First-principles data

Compound & Space group & Method & Result \\
\hline
Sb$_2$SrZn$_2$ & Amm2 & r2SCAN+rVV10 & 450 nm reflectance 50 %; 550 nm reflectance 43 %; 633 nm reflectance 39 %; 650 nm reflectance 39 % \\
FeNi$_9$Si$_2$ & P4/mmm & r²SCAN & d$_{NN}$(Ni–Ni) 2.44 Å; nearest-neighbour bond length d(Ni–Si) 2.45 Å; nearest-neighbour bond length d(Fe–Ni) 2.47 Å \\
HfMnRuIr & F-43m & r²SCAN & site-projected magnetic moment of Hf -0.05 μB; site-projected magnetic moment of Mn 3.90 μB; site-projected magnetic moment of Ru 0.28 μB; site-projected magnetic moment of Ir 0.24 μB \\
Cl$_6$PdPu & C2/m & HSE06 & calculated electronic band gap 1.98 eV \\
Mn3F10 & P-1 & r2SCAN+U & nearest-neighbour bond length d(Mn–F) 1.70 Å \\
C7H7Cl2CuNO & P-1 & r2SCAN+rVV10 & occupation n_2p per N atom 3.6; normalized first moment of the occupied N 2p projected density of states about the VBM -5.18 eV; occupation n_1s per H atom 0.7; normalized first moment of the occupied H 1s projected density of states about the VBM -5.75 eV; occupation n_3d per Cu atom 9.3; normalized first moment of the occupied Cu 3d projected density of states about the VBM -2.08 eV \\
BrO$_4$PbTc & C2/m & HSE06 & calculated electronic band gap 2.67 eV \\
As$_2$O$_8$PbPu & C2/m & r²SCAN & electron m* (∥ a) 3.0 m₀; effective mass of electrons along the crystallographic b axis 4.0 m₀ \\
Fe$_6$NiPt & Cmmm & r²SCAN & DOS(E$_F$) 0.54 per eV per atom \\
Fe$_6$MnTi$_5$ & Immm & r²SCAN & nearest-neighbour bond length d(Ti–Fe) 2.53 Å; nearest-neighbour bond length d(Mn–Fe) 2.60 Å \\
AgAu$_3$S$_2$ & R$\bar{3}$m & r2SCAN+rVV10 & DOS effective mass m$_d$* of the conduction band 1.2 m₀; effective density of states in the conduction band at 300 K 3.2e+19 per cm³; energy offset of the second conduction band from the first 0.00 eV; hole effective mass m$_p$* 0.98 m₀; m$_{dh}$* 2.3 m₀; effective density of states for holes at T = 300 K 8.5e+19 per cm³ \\
Cl$_4$F$_2$Rb$_2$Te & C2/m & r2SCAN+rVV10 & convex hull distance ΔE$_{hull}$ 51 meV/atom; energy of cohesion 3.14 eV/atom; calculated density 3.48 g/cc; E$_{form}$ (SOC) -1.892 eV/atom \\
MgNiSc$_4$ & F$\bar{4}$3m & r²SCAN & nearest-neighbour bond length d(Sc–Ni) 2.61 Å; d$_{NN}$(Mg–Mg) 2.93 Å; nearest-neighbour bond length d(Sc–Mg) 3.05 Å \\
GaPr & Cmcm & r²SCAN & ρλ figure of merit along the worst transport axis 28.6 ×10⁻¹⁶ Ω m²; degree of spin polarization of the current 16 % \\
Cu$_5$Ga$_2$Mn & P4/mmm & r²SCAN & K$_0$ 136 GPa \\
Al$_{12}$AuMg$_{16}$ & Cm & r²SCAN & formation enthalpy -0.06 eV/atom \\
Zr4Ga3Al & Pmm2 & r²SCAN & DOS(E$_F$) 0.57 per eV per atom \\
AlFr$_2$GaSe$_4$ & C2 & r2SCAN+rVV10 & Ga-site V$_{zz}$ -1.08 ×10²¹ V/m²; η$_Q$(Ga) 0.12; Ga quadrupolar coupling constant C$_Q$ (absolute value) 4.49 MHz; highest Ga NQR frequency 2.25 MHz; Al-site V$_{zz}$ -0.26 ×10²¹ V/m²; η$_Q$(Al) 0.21 \\
AuIn$_5$Te$_8$ & C2 & r2SCAN+rVV10 & rate of change of the band gap with pressure 15.8 meV/GPa; calculated band-gap deformation potential dE_g/d ln V -0.47 eV; calculated a$_V$ (lowest direct gap) -0.47 eV; bulk modulus (K) 29.8 GPa \\
PdPt4 & Immm & r²SCAN & formation enthalpy -0.02 eV/atom \\
Mo5CrSi2 & P-4m2 & r2SCAN + spin-orbit coupling & magnetic anisotropy constant K 0.22 MJ/m³; magnetic anisotropy energy (MAE) 0.16 meV per magnetic atom; magnetization due to electron spin 0.07 T \\
C$_3$Sc$_3$V & Cmcm & r²SCAN & log-log slope of magnetic moment versus volume 1.44; bulk modulus (K) 138 GPa \\
Be$_8$Mo$_3$Re & P3m1 & r²SCAN & DOS(E$_F$) 0.22 per eV per atom \\
AlCuPd$_{14}$ & Amm2 & r²SCAN & magnetisation μ$_{0M}$ 0.16 T; spin polarization ratio at the Fermi level -56 % \\
La4CoRh & C2/m & r²SCAN & site-projected magnetic moment of Co 0.09 μB \\
Ge$_8$La$_3$Sr & P$\bar{4}$m2 & r²SCAN & ρλ figure of merit along the worst transport axis 23.7 ×10⁻¹⁶ Ω m² \\
C$_{12}$H$_9$BrCl$_2$N$_2$O$_4$ & P$\bar{1}$ & r2SCAN+rVV10 & avg. Bader charge (C) 0.55 e; avg. Bader charge (H) 0.13 e; avg. Bader charge (O) -1.19 e; avg. Bader charge (N) -1.33 e; avg. Bader charge (Br) 0.01 e; avg. Bader charge (Cl) -0.19 e \\
FeO$_6$PoSr & C2 & r2SCAN+U & convex hull distance ΔE$_{hull}$ 71 meV/atom; calculated density 5.71 g/cc; E$_{form}$ (SOC) -1.495 eV/atom \\
Ag$_3$F$_6$GeI$_2$ & C2/m & r²SCAN & DOS(E$_F$) 0.47 per eV per atom \\
Li$_5$O$_6$Os & C2/m & r²SCAN & electron effective mass m* 3.50 m₀ \\
V3Zn & Cmmm & r²SCAN & C44 56.5 GPa; C55 70.8 GPa; C66 26.9 GPa \\
La$_3$Ni$_2$Pd$_2$Si$_4$ & Immm & r²SCAN & occupation n_4d per Pd atom 9.2; centroid of the occupied Pd 4d PDOS (E$_F$ = 0) -3.77 eV; occupation n_3p per Si atom 3.0; centroid of the occupied Si 3p PDOS (E$_F$ = 0) -2.76 eV \\